Calculated properties

According to DFT (r2SCAN), InGeO3 (P-31m, #162) (at 600 K) has a median mean free path of heat carriers of 91 nm, a median phonon group velocity (heat-carrying modes) of 3.1 km s⁻¹ and a median τ_ph (heat carriers) of 27 ps.
According to DFT (r2SCAN), Sr2Cu3O4Br2 (I4/mmm, #139) (at 300 K) has a median mean free path of heat carriers of 9.8 nm, a median phonon group velocity (heat-carrying modes) of 2.1 km s⁻¹ and a median τ_ph (heat carriers) of 5.1 ps.